Simulation summary

- Ca2Mg3Zn (P63/mmc): r2SCAN shear modulus μ 22.6 GPa, elastic modulus (E) 55.7 GPa, Poisson's ratio 0.23, density ρ 2.35 g/cm^3, inverse volume compressibility 34.8 GPa, A^U 0.03
- SrCuF4 (#140): r2SCAN shear modulus μ 27.9 GPa, elastic modulus (E) 74.4 GPa, Poisson's ratio 0.33, density ρ 4.45 g/cm^3, inverse volume compressibility 73.5 GPa, A^U 0.21
- LaYCr2C3 (#8): r2SCAN shear modulus μ 58.9 GPa, elastic modulus (E) 154 GPa, Poisson's ratio 0.31, density ρ 6.05 g/cm^3, inverse volume compressibility 132 GPa, A^U 0.91
- HgCo(SeCN)4 (#82): r2SCAN shear modulus μ 4.2 GPa, elastic modulus (E) 10.9 GPa, Poisson's ratio 0.31, density ρ 3.65 g/cm^3, inverse volume compressibility 8.1 GPa, A^U 2.1
- Y5ScMg4 (P4/mmm): r2SCAN shear modulus μ 25.0 GPa, elastic modulus (E) 63.1 GPa, Poisson's ratio 0.26, density ρ 3.47 g/cm^3, inverse volume compressibility 44.2 GPa, A^U 3.2
- La2Mg2Sb2N (#139): r2SCAN shear modulus μ 40.6 GPa, elastic modulus (E) 100 GPa, Poisson's ratio 0.24, density ρ 5.73 g/cm^3, inverse volume compressibility 63.2 GPa, A^U 1.3
- Sc2GaAl2 (#38): r2SCAN shear modulus μ 63.7 GPa, elastic modulus (E) 154 GPa, Poisson's ratio 0.21, density ρ 3.86 g/cm^3, inverse volume compressibility 86.8 GPa, A^U 0.40
- ScZr2Si2 (#127): r2SCAN shear modulus μ 89.6 GPa, elastic modulus (E) 217 GPa, Poisson's ratio 0.21, density ρ 5.01 g/cm^3, inverse volume compressibility 125 GPa, A^U 0.25
- V3PdAg (#107): r2SCAN shear modulus μ 48.2 GPa, elastic modulus (E) 129 GPa, Poisson's ratio 0.34, density ρ 8.32 g/cm^3, inverse volume compressibility 138 GPa, A^U 1.3
- CaRuO3 (#62): r2SCAN shear modulus μ 82.6 GPa, elastic modulus (E) 217 GPa, Poisson's ratio 0.31, density ρ 5.54 g/cm^3, inverse volume compressibility 193 GPa, A^U 0.48
- Sm3Co3Ga (Cmcm): r2SCAN shear modulus μ 22.0 GPa, elastic modulus (E) 59.9 GPa, Poisson's ratio 0.36, density ρ 8.24 g/cm^3, inverse volume compressibility 72.9 GPa, A^U 0.36
- AgMnCrS4 (Imma): r2SCAN shear modulus μ 26.9 GPa, elastic modulus (E) 73.0 GPa, Poisson's ratio 0.35, density ρ 4.37 g/cm^3, inverse volume compressibility 83.6 GPa, A^U 0.38